{"compound": "Si(110), with one H on each top Si atom", "system": "etch step (*Si)(*SiH)2SiF + H2O2(g) → (*Si)(*SiH)SiF(OH) + *SiH(OH) (H2O2 breaking the Si-Si chain bond), 1.25 nm² cell", "method": "r²SCAN+rVV10", "ZPE correction to the reactant adsorption energy [eV]": 0.05, "ZPE correction to ΔE_rxn (product relative to separated reactants) [eV]": 0.08}
{"compound": "cubic scandium sesquioxide", "system": "(F_O + Mg_Sc) complex, charge 0, on the Sc site with 6 O at 2.12 Å, atom: Sc with 5 O at 2.05 to 2.15 Å and 1 F at 2.17 Å, 2.2 Å from the defect", "method": "r²SCAN ΔSCF", "remark": "such values missed their lab check, which had only other elements", "scandium 2p core-electron binding energy minus its value at the same site in the defect-free lattice [eV]": 0.21, "Sc 2p XPS chemical shift vs. the mean of all scandium sites in the defect-free crystal [eV]": 0.19, "initial-state term of ΔEB(Sc 2p) (defective minus perfect crystal, same site) [eV]": 0.20, "final-state term of the Sc 2p CLS (referenced to the equivalent site in the defect-free bulk) [eV]": 0.01}
{"compound": "amorphous In-Zn oxide (In:Zn = 2:1)", "system": "Zn atom (bonded to 4 O; 3.90 Å from the defect) at an O vacancy (charge +2; the missing O was bonded to 2 In and 1 Zn; nearest metals In at 2.4 Å, Zn at 2.6 Å, In at 2.8 Å, In at 3.0 Å and In at 3.1 Å)", "method": "LAK on r²SCAN geometries", "remark": "such values missed their lab check; a learned potential made the glass; the sign means little, as η is near 1", "⁶⁷Zn quadrupolar coupling constant C_Q [MHz]": 15.5}
{"compound": "gas-phase ligand substitution of Ti(CH₃)Cl₃ with SiH₃N(CH₃)₂, giving Ti(N(CH₃)₂)(CH₃)Cl₂ and releasing SiH₃Cl", "method": "transition-state theory with Eckart tunneling on r²SCAN-D4//ωB97X-D3(BJ)", "remark": "not checked against measurements", "log₁₀ of the second-order rate constant (cm³ molecule⁻¹ s⁻¹) in the infinite-pressure limit at 100 °C": -21.4, "log₁₀ of the second-order rate constant (cm³ molecule⁻¹ s⁻¹) in the infinite-pressure limit at 200 °C": -20.3, "log₁₀ of the second-order rate constant (cm³ molecule⁻¹ s⁻¹) in the infinite-pressure limit at 300 °C": -19.5, "log₁₀ of the second-order rate constant (cm³ molecule⁻¹ s⁻¹) in the infinite-pressure limit at 400 °C": -18.9}
{"compound": "Mo(CH₂CHCH₂)₄* + O* → Mo(CH₂CHCH₂)₃(CH₂CHCH)* + OH* over Mo(110) at an O precoverage of 9.1 per nm²", "system": "simulation cell of 1.75 nm² in the surface plane", "method": "rev-vdW-DF2", "remark": "this method missed its lab check on clean surfaces' barriers; it binds differently on the clean surface; the clean surface's cell may differ in width", "ETS(covered) − ETS(clean), both relative to the gas phase [eV]": 1.79}
{"compound": "alpha-quartz germanium(IV) oxide", "space_group": "P3₁21", "system": "Kᵢ defect", "method": "DD-RSH-CAM", "remark": "a lower state may be missing; this method missed its lab check on levels", "PL FWHM (300 K, hole capture, initial charge 0) [eV]": 0.95}
{"compound": "amorphous ZrO2 on amorphous SiO2", "system": "O atom (bonded to 1 Si at 1.63 Å and 2 Zr at 2.12 to 2.19 Å; 5.0 Å from the defect's centre; 0.1 Å into the amorphous ZrO2 from the interface) at an O vacancy (charge 0; 2.8 Å into the amorphous ZrO2 from the interface) in a stack", "method": "HSE06 ΔSCF", "remark": "atoms' shifts narrowly missed their lab check; one small model of the interface; includes a wider rearrangement of the stack; atoms move off their sites", "ΔEB(O 1s) referenced to the average line position inside the a-ZrO₂ layer without the defect [eV]": 0.70}
{"compound": "HfZrO4", "space_group": "Pc", "system": "Al on Hf's site next to C on O's site, polar orthorhombic phase, Hf and Zr in alternate (001) planes, charge 0, spin 1/2, on the O site with 2 Hf and 1 Zr at a mean 2.11 Å, about C1 symmetry, nucleus: Zr with 7 O at 2.09 to 2.26 Å, 3.15 Å from the atom with the most spin", "method": "DFT-HSE06", "remark": "the isotropic part is numerically unsure by about 3 MHz; the isotropic part lacks core polarization", "⁹¹Zr hyperfine interaction tensor eigenvalue closest to zero [MHz]": -11.4, "A(⁹¹Zr) principal value (middle in magnitude) [MHz]": -11.7, "largest-magnitude principal value of the ⁹¹Zr hyperfine tensor [MHz]": -16.1}
{"compound": "NiAl", "space_group": "Pm-3m", "system": "(210) surface, 15.4 Å slab, relaxed in the 1×1 cell, cut between atomic planes 0.64 Å apart, with Ni outermost on one side and Al on the other, on the side cut with Ni outermost, for the Ni atom 2.43 Å below the outermost atom", "method": "DFT-r2SCAN", "remark": "r2SCAN probably overstates the clean faces' magnetism", "out-of-plane displacement Δz from the bulk site (positive outward) [Å]": -0.03, "lateral displacement relative to the bulk-terminated position [Å]": 0.01, "partial charge from Bader analysis [e]": -1.63, "minimum Ni-Al distance [Å]": 2.451}
{"compound": "amorphous Si3N4 with 4.3 F and 4.3 NH per nm²", "system": "C atom (bonded to H and 2 C; one of 3 alike) of intact adsorbed pyridine, coverage 0.86 per nm²", "method": "r²SCAN ΔSCF on r²SCAN+rVV10 geometries", "remark": "not checked against measurements; one small patch, and a learned potential made the glass; the surface is metastable, as it has a lower form", "initial-state part of the C 1s shift (relative to C bonded to H and 2 C in gaseous pyridine, a mean over 3 such atoms) [eV]": 1.61}
{"compound": "clean RuAl(110) surface", "system": "ordered monolayer of the thiol C12H26S (R-SH → RS* + ½ H2, R = dodecyl), molecular coverage 3.99 nm⁻², 1 per periodic cell", "method": "r²SCAN+rVV10 on rev-vdW-DF2 geometries", "remark": "this kind of calculation missed its lab check; r2SCAN+rVV10's magnetism here may be an artefact; such changes were mostly too negative", "overlayer-induced change in work function ΔW [eV]": -1.26}
{"compound": "2H-MoS2 (P63/mmc) with Re on 3.12% of the Mo sites (5.8×10²⁰ cm⁻³)", "system": "bulk layered crystal, periodic array of neutral dopants, at the undoped r2SCAN+rVV10 lattice, no spin-orbit coupling", "method": "LAK on r²SCAN+rVV10 geometries", "remark": "the same calculation in HSE06 missed its lab check", "calculated Δ(EC − EV) on doping for the host-like band edges [eV]": -0.004}